First-principles data

bare Ta(110) facet, reaction InMe3 → InMe2* + Me* (dissociative adsorption), surface supercell of 1.23 nm² / r²SCAN+rVV10 (remark: not checked against measurements) / adsorption energy prior to reaction, negative for binding: -2.56 eV / reaction energy ΔE, separated reactants → product: -3.60 eV / energy of the product at the best site found, relative to the separated reactants: -3.75 eV
gas-phase reaction HfCpCl3 + Si(NH2)(OSiH3)3 → Hf(NHSi(OSiH3)3)CpCl2 + HCl, second reactant: a molecular model of an amino group on oxide; surface modeled: silicon oxynitride / PBE0-D3(BJ)//ωB97X-D3(BJ) (remark: not checked against measurements; the saddle lies below the separated products; another of the model's groups binds in the highest saddle, which may lie too low) / ΔH‡(298 K) relative to separated reactants on the singlet surface: 27.3 kJ mol⁻¹
amorphous In-Zn-O with In:Zn = 1:2, Zn atom (bonded to 4 O; 3.57 Å from the defect) at an O vacancy holding one H (charge +1; as H on metal; the missing O was bonded to 1 In and 3 Zn; nearest metals Zn at 1.7 Å, In at 1.9 Å, Zn at 2.2 Å, Zn at 2.7 Å and In at 3.3 Å) / r2SCAN (remark: such values missed their lab check; a learned potential made the glass) / ⁶⁷Zn quadrupolar coupling constant C_Q: -18.4 MHz / asymmetry η$_Q$ of the quadrupole coupling tensor: 0.05
monoclinic hafnium(IV) oxide in P2$_1$/c, Si$_{\mathrm{Hf}}$–Si$_{\mathrm{Hf}}$ pair, μ$_{tot}$(q = -1) = 1 μB, μ$_{tot}$(q = -2) = 0 μB / HSE06 (remark: one charge is never the lowest (negative U)) / configuration coordinate displacement ΔQ for the -1/-2 transition: 2.23 amu^½ Å / ΔR$_{max}$ between charge states -1 and -2: 0.20 Å
borophosphosilicate glass with three B and two P to 14 Si (modelled as Si28B6P4O75), reaction P=O + HCl → P(Cl)-OH of one molecule with one P=O bond, at one 1.45 Å bond picked as typical, with the attacked P bonded to O at 1.45, O at 1.56, O at 1.56 and O at 1.58 Å, and the double bond's O to 1 P / r²SCAN on r²SCAN+rVV10 geometries (remark: the same calculation in r2SCAN+rVV10 missed its lab check on reaction energies; the glass is a bond-switching model; includes a lasting rearrangement of the glass) / ΔE$_r$ with respect to the isolated gas molecule and the empty glass host (exothermic if < 0): 0.92 eV
cobalt disilicide in Fm$\bar{3}$m, Sc diffusing by the vacancy mechanism, from substitutional Sc on the Co sublattice plus an Co vacancy, the most stable pair having Sc on an Si site / PBEsol on r²SCAN geometries (remark: not checked against measurements; activation energies built on it missed their lab check) / barrier to long-range 3D migration: 2.29 eV / energy of the highest solute–vacancy exchange transition state above the lowest-energy solute–vacancy pair: 2.29 eV
tantalum(III) nitride in P$\bar{6}$2m, Ar hopping between interstitial positions, Ar kicks out N and takes its lattice site en route / r²SCAN+rVV10 on rescaled r²SCAN geometries (remark: not checked against measurements; the small cell strains the interstitial, raising its energy; the small cell strains the saddle, raising its energy; a lower path may have been missed) / classical migration barrier in the [001] direction (no zero-point correction): 3.40 eV / ZPE-corrected migration barrier in the [001] direction (ZPE from r2SCAN): 3.37 eV
amorphous SiO2 with 4.1 OH per nm², band of the antisymmetric C-H stretch of CH2 bonded to two C (one mode per cell) at the reacting site before the step O-H* + O-Ru(EtCp)* → (O)2Ru* + EtCpH (earlier: Ru(EtCp)(dmpd) binds at O-H and loses dmpd as Hdmpd; dmpd = 2,4-dimethylpentadienyl), 1.5 nm² cell / rev-vdW-DF2 (remark: such values missed their lab check in r2SCAN+rVV10; one small patch, and a learned potential made the glass) / band position (harmonic approximation): 2962 1/cm
sphalerite-structure GaN:(Sr,Ge) with 25 at.% Sr and 25 at.% Ge relative to all cations, fully relaxed, single Ga$_{24}$Sr$_{12}$Ge$_{12}$N$_{48}$ SQS / HSE06 on r²SCAN+rVV10 geometries (remark: this method missed its lab check) / calculated VBM–CBM gap (counting any defect levels): 1.14 eV
extra Co atom in amorphous sp²-bonded BN, total charge -1, E$_F$ halfway between the band edges, sample mean over cells with the metal at each cell's lowest-energy site / PBEsol on r²SCAN geometries (remark: not checked against measurements; the glass is a bond-switching model; the guest binds to a flaw of the glass in some cells; the glass settled further in some cells) / solution energy referenced to bulk Co: 1.49 eV / solution energy relative to an isolated Co atom: -4.33 eV
reaction of gaseous SiH$_2$I$_2$ with Si(CH$_3$)$_3$(N(CH$_3$)$_2$) to give SiHI$_2$N(CH$_3$)$_2$ and SiH(CH$_3$)$_3$ / ωB97X-D3(BJ) / entropy of reaction at 298 K and 1 bar: -1.2 J/(mol K) / ΔZPVE from reactants to products: 1.7 kJ mol⁻¹
(100)-oriented Si$_{0.5}$Ge$_{0.5}$ in the 2×1 dimer reconstruction with one chemisorbed Cl at every dimer atom, surface Si atom (bonded to Cl and 2 Ge, and to Cl of the adsorbate; 1.1 Å below the adsorbate-free surface's top heavy atom) beside reacted Cl2 (split into 2 × Cl (on Si)), areal coverage of 0.82 per square nanometer / HSE06 ΔSCF on r²SCAN+rVV10 geometries (remark: one random arrangement of the alloy; other products may be lower) / Si 2p3/2 core-level binding energy (CLBE, from the surface's pre-adsorption vacuum level, aligned to one measured peak): 106.97 eV / Si 2p3/2 relative binding energy (substrate line set to zero): 1.54 eV
SiH3Cl adsorbed on Ni/Si-terminated NiSi(111) precovered with 1.9 dmap per nm², 1.54 nm² cell, dmap: 1-dimethylamino-2-propoxide / RPBE//rev-vdW-DF2 (remark: the same calculation in rev-vdW-DF2 missed its lab check on clean surfaces; the layer has a lower arrangement that the search missed) / E$_{ads}$ (negative if bound): 0.40 eV
interstitial H near the interface of SiO2 on Si(001), 0.5 Å into the Si from interface 1, bonded to 1 O at charge +1, bonded to 1 Si at charge -1 / HSE06 (remark: one site in one model; its depth differs with its charge; this method missed its lab check) / Fermi level above the amorphous SiO$_2$ VBM at which charge states 0 and -1 have equal formation energy: 4.44 eV / thermodynamic transition level (0/-1), energy below the conduction band minimum of amorphous SiO$_2$: 3.03 eV
Ti$_2$CN in I4$_1$/amd, oxygen trapped by the titanium vacancy, O coordinated to 5 Ti, host C displaced off-site, vacancy formation energy included, O from H$_2$O releasing H$_2$, removed Ti referenced to elemental Ti / RPBE on rescaled r²SCAN geometries (remark: not checked against measurements) / dissolution energy neglecting zero-point vibrations: 4.46 eV / zero-point-corrected dissolution energy (zero-point term from r²SCAN): 4.24 eV
bare (111)-oriented gold surface, ordered monolayer of the phosphonic acid C10H6F17O3P (R-PO(OH)2 → RPO3* + H2, R = 1H,1H,2H,2H-perfluorodecyl), 2.29 × 10¹⁴ molecules/cm², 1 per cell / optB88-vdW on rev-vdW-DF2 geometries (remark: not checked against measurements; noisy by about 0.05 eV; without the herringbone reconstruction) / bare-substrate work function: 5.50 eV